First-principles data

[PET-OMAD-S (machine-learned potential)] Au₅Zn₄Al (P4/mmm): single-crystal elastic constant C44 = 44.76 GPa, ν_VRH = 0.434
[MACE-MPA-0 (machine-learned potential)] TiSiO4 (I-4m2): single-crystal elastic constant C44 = 101.4 GPa, ν_VRH = 0.314, polycrystalline longitudinal elastic wave velocity vl = 9.302 km s⁻¹, transverse acoustic velocity vT in polycrystalline form = 4.842 km s⁻¹, θD from elastic constants = 740.6 K
[MACE-MPA-0 (machine-learned potential)] ErMoO₄ (I4₁/amd): single-crystal elastic constant C44 = 27.69 GPa, ν_VRH = 0.396, polycrystalline longitudinal elastic wave velocity vl = 5.074 km s⁻¹, transverse acoustic velocity vT in polycrystalline form = 2.102 km s⁻¹, θD from elastic constants = 289.4 K
[PET-OMat-S (machine-learned potential)] Mg₄Pt₃Al (P4/mmm): single-crystal elastic constant C44 = 65.91 GPa, ν_VRH = 0.295, polycrystalline longitudinal elastic wave velocity vl = 4.355 km s⁻¹, transverse acoustic velocity vT in polycrystalline form = 2.347 km s⁻¹, θD from elastic constants = 306.4 K
[SevenNet-l3i5 (machine-learned potential)] Ga3B3As4Bi2 (P3m1): single-crystal elastic constant C44 = 17.54 GPa, ν_VRH = 0.343, polycrystalline longitudinal elastic wave velocity vl = 3.943 km s⁻¹, transverse acoustic velocity vT in polycrystalline form = 1.930 km s⁻¹, θD from elastic constants = 235.2 K
[MACE-MPA-0 (machine-learned potential)] Mg3Sc2O6 (R3m): single-crystal elastic constant C44 = 47.62 GPa, ν_VRH = 0.328, polycrystalline longitudinal elastic wave velocity vl = 7.716 km s⁻¹, transverse acoustic velocity vT in polycrystalline form = 3.905 km s⁻¹, θD from elastic constants = 561.8 K
[MACE-MPA-0 (machine-learned potential)] In7P2As2Sb3 (R3m): single-crystal elastic constant C44 = 15.93 GPa, ν_VRH = 0.328, theoretical Vickers hardness (Hv, empirical model) = 2.779 GPa, polycrystalline longitudinal elastic wave velocity vl = 3.716 km s⁻¹, transverse acoustic velocity vT in polycrystalline form = 1.879 km s⁻¹, θD from elastic constants = 198.8 K
[PET-OMat-S+D3(BJ) (machine-learned potential)] AgCdPS₄ (I4̄): single-crystal elastic constant C44 = 13.69 GPa, ν_VRH = 0.371, polycrystalline longitudinal elastic wave velocity vl = 3.369 km s⁻¹, transverse acoustic velocity vT in polycrystalline form = 1.526 km s⁻¹, θD from elastic constants = 178.6 K
[PET-OMat-S (machine-learned potential)] LiNi₂As₂ (I4/mmm): single-crystal elastic constant C44 = 15.94 GPa, ν_VRH = 0.394, polycrystalline longitudinal elastic wave velocity vl = 4.205 km s⁻¹, transverse acoustic velocity vT in polycrystalline form = 1.761 km s⁻¹, θD from elastic constants = 237.5 K
[PET-OMat-S (machine-learned potential)] ScMnPd6 (P4/mmm): single-crystal elastic constant C44 = 81.84 GPa, ν_VRH = 0.331, polycrystalline longitudinal elastic wave velocity vl = 4.585 km s⁻¹, transverse acoustic velocity vT in polycrystalline form = 2.303 km s⁻¹, θD from elastic constants = 308.0 K
[MACE-MPA-0 (machine-learned potential)] TaCoCu₂Al₄ (P4/mmm) (remark: doubtful: it relaxed to a cell whose proportions differ from the given one's by over 8%): single-crystal elastic constant C44 = 63.15 GPa, ν_VRH = 0.376, polycrystalline longitudinal elastic wave velocity vl = 5.366 km s⁻¹, transverse acoustic velocity vT in polycrystalline form = 2.394 km s⁻¹, θD from elastic constants = 335.2 K
[PBEsol] Y₆FeAs₂ (P6̄2m): single-crystal elastic constant C44 = 50.37 GPa, ν_VRH = 0.266, polycrystalline longitudinal elastic wave velocity vl = 4.401 km s⁻¹, transverse acoustic velocity vT in polycrystalline form = 2.485 km s⁻¹, θD from elastic constants = 287.2 K
[PET-OMAD-S (machine-learned potential)] K₂SrCdSb₂ (P4̄m2): single-crystal elastic constant C44 = 8.17 GPa, ν_VRH = 0.273, polycrystalline longitudinal elastic wave velocity vl = 2.911 km s⁻¹, transverse acoustic velocity vT in polycrystalline form = 1.625 km s⁻¹, θD from elastic constants = 163.9 K
[SevenNet-0 (machine-learned potential)] BaV₂SnO₆ (P4/mmm): single-crystal elastic constant C44 = 63.32 GPa, ν_VRH = 0.325, polycrystalline longitudinal elastic wave velocity vl = 6.209 km s⁻¹, transverse acoustic velocity vT in polycrystalline form = 3.161 km s⁻¹, θD from elastic constants = 455.2 K
[HSE06] CaAl₂Bi₂ (P6₃/mmc), constrained to the CaIn₂Bi₂ lattice: single-crystal elastic constant C44 = 17.33 GPa, ν_VRH = 0.167, polycrystalline longitudinal elastic wave velocity vl = 3.197 km s⁻¹, transverse acoustic velocity vT in polycrystalline form = 2.022 km s⁻¹, θD from elastic constants = 203.5 K
[MACE-MPA-0 (machine-learned potential)] MgSc₂Fe (P4/mmm): single-crystal elastic constant C44 = 44.83 GPa, ν_VRH = 0.264, polycrystalline longitudinal elastic wave velocity vl = 5.525 km s⁻¹, transverse acoustic velocity vT in polycrystalline form = 3.131 km s⁻¹, θD from elastic constants = 385.5 K
[EAM (force field)] Ti2FeNi9 (P4/mmm): single-crystal elastic constant C44 = 99.19 GPa, ν_VRH = 0.315, polycrystalline longitudinal elastic wave velocity vl = 5.403 km s⁻¹, transverse acoustic velocity vT in polycrystalline form = 2.809 km s⁻¹, θD from elastic constants = 411.0 K
[PET-OMAD-S (machine-learned potential)] Sc₄AuAg₂In (R3̄m): single-crystal elastic constant C44 = 28.23 GPa, ν_VRH = 0.337, polycrystalline longitudinal elastic wave velocity vl = 4.208 km s⁻¹, transverse acoustic velocity vT in polycrystalline form = 2.085 km s⁻¹, θD from elastic constants = 257.8 K
[MEAM (force field)] Mn₂FeNi₃ (P4/mmm): single-crystal elastic constant C44 = 69.92 GPa, ν_VRH = 0.330, polycrystalline longitudinal elastic wave velocity vl = 5.556 km s⁻¹, transverse acoustic velocity vT in polycrystalline form = 2.797 km s⁻¹, θD from elastic constants = 412.1 K
[PET-MAD-S 1.6 (machine-learned potential)] K₄Cd₄As₂BiSb (I4mm): single-crystal elastic constant C44 = 12.39 GPa, ν_VRH = 0.252, polycrystalline longitudinal elastic wave velocity vl = 3.004 km s⁻¹, transverse acoustic velocity vT in polycrystalline form = 1.730 km s⁻¹, θD from elastic constants = 183.9 K
[PET-MAD-S 1.6+D3(BJ) (machine-learned potential)] Ag₂AlGaSe₄ (I4̄): single-crystal elastic constant C44 = 21.66 GPa, ν_VRH = 0.363, polycrystalline longitudinal elastic wave velocity vl = 3.837 km s⁻¹, transverse acoustic velocity vT in polycrystalline form = 1.780 km s⁻¹, θD from elastic constants = 206.1 K
[MACE-MPA-0 (machine-learned potential)] V₄MoIr₅ (P4/mmm): single-crystal elastic constant C44 = 123.3 GPa, ν_VRH = 0.296, polycrystalline longitudinal elastic wave velocity vl = 5.427 km s⁻¹, transverse acoustic velocity vT in polycrystalline form = 2.922 km s⁻¹, θD from elastic constants = 402.6 K
[MACE-MPA-0 (machine-learned potential)] Co₃Cu₂Pd₂Ni (P4̄m2): single-crystal elastic constant C44 = 97.27 GPa, ν_VRH = 0.308, polycrystalline longitudinal elastic wave velocity vl = 5.083 km s⁻¹, transverse acoustic velocity vT in polycrystalline form = 2.680 km s⁻¹, θD from elastic constants = 385.2 K
[MACE-MPA-0 (machine-learned potential)] Fe₄Co₃Pd (I4/mmm) (remark: doubtful: it relaxed to a cell whose proportions differ from the given one's by over 8%): single-crystal elastic constant C44 = 128.6 GPa, ν_VRH = 0.322, polycrystalline longitudinal elastic wave velocity vl = 5.916 km s⁻¹, transverse acoustic velocity vT in polycrystalline form = 3.031 km s⁻¹, θD from elastic constants = 438.1 K